DFT results

- orthorhombic ScZn₄Zr (space group Immm): DFT-r2SCAN real part ε_1 of the complex permittivity for 633 nm light -4.7, imaginary dielectric function ε_2(633 nm) 13
- tetragonal AlHfIr₂ (space group P4/mmm): DFT-r2SCAN real part ε_1 of the complex permittivity for 633 nm light 6.8, imaginary dielectric function ε_2(633 nm) 12
- monoclinic As₂GeSY₄ (space group P2/m): DFT-r2SCAN real part ε_1 of the complex permittivity for 633 nm light 6.8, imaginary dielectric function ε_2(633 nm) 9.0
- rhombohedral Ba₂Ga₂Zn₁₅ (space group R3̄m): DFT-r2SCAN real part ε_1 of the complex permittivity for 633 nm light -19, imaginary dielectric function ε_2(633 nm) 40
- L12 lanthanum tristannide: DFT-r2SCAN real part ε_1 of the complex permittivity for 633 nm light -15, imaginary dielectric function ε_2(633 nm) 24
- tetragonal CoFeMgP₂ (space group I4̄m2): DFT-r2SCAN real part ε_1 of the complex permittivity for 633 nm light -4.8, imaginary dielectric function ε_2(633 nm) 19
- tetragonal Ni₄Pd₅ (space group I4/mmm): DFT-r2SCAN real part ε_1 of the complex permittivity for 633 nm light -16, imaginary dielectric function ε_2(633 nm) 19
- monoclinic AlMo₄Ti (space group C2/m): DFT-r2SCAN real part ε_1 of the complex permittivity for 633 nm light 8.4, imaginary dielectric function ε_2(633 nm) 30
- rhombohedral C₃Hf₄Pd (space group R3̄m): DFT-r2SCAN real part ε_1 of the complex permittivity for 633 nm light 0.01, imaginary dielectric function ε_2(633 nm) 18
- tetragonal As₃Pd₄Sr (space group P4/mmm): DFT-r2SCAN real part ε_1 of the complex permittivity for 633 nm light -0.54, imaginary dielectric function ε_2(633 nm) 15
- tetragonal Cu₃Mg₄Rh (space group P4/mmm): DFT-r2SCAN real part ε_1 of the complex permittivity for 633 nm light -9.6, imaginary dielectric function ε_2(633 nm) 12
- tetragonal Pd₅Sc₄Y (space group P4/mmm): DFT-r2SCAN real part ε_1 of the complex permittivity for 633 nm light -5.4, imaginary dielectric function ε_2(633 nm) 6.1